First-principles data

With SG4, we obtain for ordered Ba0.5Sr0.5Te (R-3m, #166) a volume per atom of 38.8 Å³/atom.
Calculations on TeSe3O8 (Ama2, #40) (uniaxial strain ε = -3% along [010]) with rVV10 yield a volume per atom of 15.3 Å³/atom.
With DFT (r2SCAN), we obtain for YPd3P (I4mm, #107) a formation energy from the elements of -0.93 eV atom⁻¹.
With DFT-PBEsol, we obtain for BaSWO6 (P3, #143) (remark: without LO-TO splitting) a top zone-centre optical mode of 977 cm^-1.
With hybrid DFT (HSE06), we obtain for BeCdSe2 (Cm, #8) ((010)-plane biaxial strain: -2.25%, cell clamped out of plane) a calculated direct band gap of 2.737 eV.
Calculations on Co4N (Pm-3m) (+3% biaxial strain in the (111) plane) with DFT-PBEsol yield a volume per atom of 10.2 Å³/atom.
Calculations on Pd2Sn3 (P-3m1, #164) (at the lattice parameters of Pd2Ga3) with DFT (r2SCAN) (remark: without LO-TO splitting) yield a top zone-centre optical mode of 272 cm^-1.
With DFT (LDA), we obtain for ordered Mg0.5Cd0.25Hg0.25S0.5Se0.5 (Pmm2, #25) (biaxial ε_∥ = +1.5%, (010) plane) a volume per atom of 25.1 Å³/atom.